Simulation summary

Formula  Symmetry  System  Method  Remark  Theoretical band gap [eV]
CaPd2Au4 intermetallic  I4/mmm, tetragonal  -  HSE06  -  0.00
Ir4Ni5 intermetallic  I4/mmm, tetragonal  -  vdW-DF2  -  0.00
Rb3Mn2Br7 (rubidium manganese bromide)  I4/mmm, tetragonal  (100) face, film 7.9 angstroms in thickness  r2SCAN+rVV10  not the ground state  1.95
Ba2MnO4 (barium manganese oxide)  I4/mmm, tetragonal  (100) face, film 9.8 angstroms in thickness  HSE06  not the ground state  0.00
Zr4CuAs (zirconium copper arsenide)  P4/mcc, tetragonal  (101) face, film 8.3 angstroms in thickness  HSE12  -  0.00
Ta3W2Mo  P4/mmm  -  N12  -  0.00
RbTlI2 (rubidium thallium iodide)  R3m, rhombohedral  (11-20) face, film 7.4 angstroms in thickness  HISS  -  3.71
CdAt2  P-3m1, trigonal  atomically thin sheet, 2L  r2SCAN+D3(BJ)  -  2.16
Sc4PdCu2Ga  R-3m  (10-10) surface, 6.6 Å film  HISS  -  0.00
AlInV2O8 (aluminum indium vanadium oxide)  C2/m, monoclinic  -  PBEsol  -  3.07
Cu2ZrS3 (copper zirconium sulfide)  C2/m, monoclinic  (001) face, film 6.4 angstroms in thickness  BEEF-vdW  -  0.63
La2GaAlSi4 (lanthanum gallium aluminum silicide)  Amm2, orthorhombic  -  HSE12s  -  0.00